Computed values

## Na₃Sb(BO₃)(PO₄) [#11], 121Sb Mössbauer effect
r2SCAN results
isomer shift against InSb (Sb): -6.02 mm/s
quadrupole coupling (Sb): 16.18 mm/s
field gradient Vzz (Sb): -36.9 ×10²¹ V/m²
field gradient's asymmetry (Sb): 0.16

## FrPtSb [P21/c], 121Sb Mössbauer spectrum
r2SCAN+rVV10 results
isomer shift against InSb (Sb): 0.47 mm/s
quadrupole coupling (Sb): 6.57 mm/s
field gradient Vzz (Sb): -15.0 ×10²¹ V/m²
field gradient's asymmetry (Sb): 0.40

## double perovskite Sr₂CrSbO₆ [#87], 121Sb Mössbauer effect
r2SCAN results
isomer shift against InSb (Sb): 8.82 mm/s
quadrupole coupling (Sb): -0.67 mm/s
field gradient Vzz (Sb): 1.53 ×10²¹ V/m²
field gradient's asymmetry (Sb): 0.00

## Ca₂SbSe [#12], 121Sb Mössbauer effect
r2SCAN+rVV10 results
isomer shift against InSb (Sb): -0.12 mm/s
quadrupole coupling (Sb): 13.63 mm/s
field gradient Vzz (Sb): -31.1 ×10²¹ V/m²
field gradient's asymmetry (Sb): 0.64

## BaTaSbS₆ [#149], 121Sb Mössbauer effect
r2SCAN+rVV10 results
isomer shift against InSb (Sb): 2.34 mm/s
quadrupole coupling (Sb): 0.70 mm/s
field gradient Vzz (Sb): -1.60 ×10²¹ V/m²
field gradient's asymmetry (Sb): 0.00

## Sc₃SbSe₂ [#15], 121Sb Mössbauer effect
r2SCAN results
isomer shift against InSb (Sb): 1.61 mm/s
quadrupole coupling (Sb): -0.57 mm/s
field gradient Vzz (Sb): 1.30 ×10²¹ V/m²
field gradient's asymmetry (Sb): 0.04

## La₄Sb₂O [#139], 121Sb Mössbauer effect
r2SCAN+rVV10 results
isomer shift against InSb (Sb): 1.52 mm/s
quadrupole coupling (Sb): 1.59 mm/s
field gradient Vzz (Sb): -3.62 ×10²¹ V/m²
field gradient's asymmetry (Sb): 0.00

## SrSbAs [P21/m], 121Sb Mössbauer spectrum
r2SCAN+rVV10 results
isomer shift against InSb (Sb): -1.21 mm/s
quadrupole coupling (Sb): 17.35 mm/s
field gradient Vzz (Sb): -39.6 ×10²¹ V/m²
field gradient's asymmetry (Sb): 0.12

## V₃SbO₉ [#9], 121Sb Mössbauer effect
r2SCAN results
isomer shift against InSb (Sb): -6.12 mm/s
quadrupole coupling (Sb): 12.27 mm/s
field gradient Vzz (Sb): -28.0 ×10²¹ V/m²
field gradient's asymmetry (Sb): 0.16

## BaPd₂Sb [#59], 121Sb Mössbauer effect
r2SCAN+rVV10 results
isomer shift against InSb (Sb): 2.02 mm/s
quadrupole coupling (Sb): 4.54 mm/s
field gradient Vzz (Sb): -10.3 ×10²¹ V/m²
field gradient's asymmetry (Sb): 0.27

## AuSb₂H₄F₁₆ [#2], 121Sb Mössbauer effect
r2SCAN+rVV10 results
isomer shift against InSb (Sb): 9.81 mm/s
quadrupole coupling (Sb): 2.91 mm/s
field gradient Vzz (Sb): -6.64 ×10²¹ V/m²
field gradient's asymmetry (Sb): 0.71

## Y₆SbTe₃S₂ [#12], 121Sb Mössbauer effect
r2SCAN+rVV10 results
isomer shift against InSb (Sb): 1.71 mm/s
quadrupole coupling (Sb): 0.28 mm/s
field gradient Vzz (Sb): -0.64 ×10²¹ V/m²
field gradient's asymmetry (Sb): 0.41

## NaLi₆SbO₆ [#166], 121Sb Mössbauer effect
r2SCAN results
isomer shift against InSb (Sb): 8.00 mm/s
quadrupole coupling (Sb): -1.37 mm/s
field gradient Vzz (Sb): 3.12 ×10²¹ V/m²
field gradient's asymmetry (Sb): 0.00

## CaCu₆Sb₂ [#123], 121Sb Mössbauer effect
r2SCAN results
isomer shift against InSb (Sb): 0.34 mm/s
quadrupole coupling (Sb): -8.24 mm/s
field gradient Vzz (Sb): 18.8 ×10²¹ V/m²
field gradient's asymmetry (Sb): 0.00

## V₅Sb(PO₄)₆ [#1], 121Sb Mössbauer effect
r2SCAN results
isomer shift against InSb (Sb): -10.17 mm/s
quadrupole coupling (Sb): -1.47 mm/s
field gradient Vzz (Sb): 3.35 ×10²¹ V/m²
field gradient's asymmetry (Sb): 0.85

## FrSbCl4 [C2/m], 121Sb Mössbauer spectrum
r2SCAN+rVV10 results
isomer shift against InSb (Sb): -8.13 mm/s
quadrupole coupling (Sb): 6.10 mm/s
field gradient Vzz (Sb): -13.9 ×10²¹ V/m²
field gradient's asymmetry (Sb): 0.07

## Cr₅Sb₄ [#87], 121Sb Mössbauer effect
r2SCAN results
isomer shift against InSb (Sb): -0.08 mm/s
quadrupole coupling (Sb): -3.75 mm/s
field gradient Vzz (Sb): 8.56 ×10²¹ V/m²
field gradient's asymmetry (Sb): 0.15

## Y₄GeSbSe₂ [#10], 121Sb Mössbauer effect
r2SCAN+rVV10 results
isomer shift against InSb (Sb): 1.62 mm/s
quadrupole coupling (Sb): -1.00 mm/s
field gradient Vzz (Sb): 2.27 ×10²¹ V/m²
field gradient's asymmetry (Sb): 0.59

## Y₂InSbO₇ [#74], 121Sb Mössbauer effect
r2SCAN results
isomer shift against InSb (Sb): 8.15 mm/s
quadrupole coupling (Sb): -5.05 mm/s
field gradient Vzz (Sb): 11.5 ×10²¹ V/m²
field gradient's asymmetry (Sb): 0.39

## SrRh4Sb12 [Im-3], 121Sb Mössbauer spectrum
r2SCAN results
isomer shift against InSb (Sb): -0.83 mm/s
quadrupole coupling (Sb): 5.84 mm/s
field gradient Vzz (Sb): -13.3 ×10²¹ V/m²
field gradient's asymmetry (Sb): 0.44

## Hf2BSb [P63/mmc], 121Sb Mössbauer spectrum
r2SCAN results
isomer shift against InSb (Sb): 0.49 mm/s
quadrupole coupling (Sb): 10.07 mm/s
field gradient Vzz (Sb): -23.0 ×10²¹ V/m²
field gradient's asymmetry (Sb): 0.00

## Tl7SbSe6 [R3], 121Sb Mössbauer spectrum
r2SCAN+rVV10 results
isomer shift against InSb (Sb): -3.93 mm/s
quadrupole coupling (Sb): 7.26 mm/s
field gradient Vzz (Sb): -16.6 ×10²¹ V/m²
field gradient's asymmetry (Sb): 0.00

## AuBiSb [#5], 121Sb Mössbauer effect
r2SCAN+rVV10 results
isomer shift against InSb (Sb): -1.69 mm/s
quadrupole coupling (Sb): 1.97 mm/s
field gradient Vzz (Sb): -4.48 ×10²¹ V/m²
field gradient's asymmetry (Sb): 0.79

## Cs₂KInSb₂ [#72], 121Sb Mössbauer effect
r2SCAN+rVV10 results
isomer shift against InSb (Sb): 0.44 mm/s
quadrupole coupling (Sb): 11.42 mm/s
field gradient Vzz (Sb): -26.1 ×10²¹ V/m²
field gradient's asymmetry (Sb): 0.16

## Y2Pt9Sb [P4/mmm], 121Sb Mössbauer spectrum
r2SCAN results
isomer shift against InSb (Sb): 0.58 mm/s
quadrupole coupling (Sb): -0.21 mm/s
field gradient Vzz (Sb): 0.48 ×10²¹ V/m²
field gradient's asymmetry (Sb): 0.00

## BaMn₂Sb₂ [#139], 121Sb Mössbauer effect
r2SCAN+rVV10 results
isomer shift against InSb (Sb): 1.20 mm/s
quadrupole coupling (Sb): -0.07 mm/s
field gradient Vzz (Sb): 0.148 ×10²¹ V/m²
field gradient's asymmetry (Sb): 0.00

## YRu₂Sb₂ [#139], 121Sb Mössbauer effect
r2SCAN results
isomer shift against InSb (Sb): 2.24 mm/s
quadrupole coupling (Sb): -6.06 mm/s
field gradient Vzz (Sb): 13.8 ×10²¹ V/m²
field gradient's asymmetry (Sb): 0.00

## Ba4SbAs2 [I-42d], 121Sb Mössbauer spectrum
r2SCAN+rVV10 results
isomer shift against InSb (Sb): 0.72 mm/s
quadrupole coupling (Sb): -0.66 mm/s
field gradient Vzz (Sb): 1.50 ×10²¹ V/m²
field gradient's asymmetry (Sb): 0.00

## Ti₁₀Si₃Sb₃ [#189], 121Sb Mössbauer effect
r2SCAN results
isomer shift against InSb (Sb): 2.20 mm/s
quadrupole coupling (Sb): 5.44 mm/s
field gradient Vzz (Sb): 12.4 ×10²¹ V/m²
field gradient's asymmetry (Sb): 0.99

## ZnSbO₂Br [#11], 121Sb Mössbauer effect
r2SCAN+rVV10 results
isomer shift against InSb (Sb): -5.77 mm/s
quadrupole coupling (Sb): 13.17 mm/s
field gradient Vzz (Sb): -30.0 ×10²¹ V/m²
field gradient's asymmetry (Sb): 0.32

## YbCuSb [#194], 121Sb Mössbauer effect
r2SCAN results
isomer shift against InSb (Sb): 2.28 mm/s
quadrupole coupling (Sb): 3.22 mm/s
field gradient Vzz (Sb): -7.35 ×10²¹ V/m²
field gradient's asymmetry (Sb): 0.00

## Ag₃Sb [#59], 121Sb Mössbauer effect
r2SCAN results
isomer shift against InSb (Sb): -1.17 mm/s
quadrupole coupling (Sb): -1.20 mm/s
field gradient Vzz (Sb): 2.73 ×10²¹ V/m²
field gradient's asymmetry (Sb): 0.05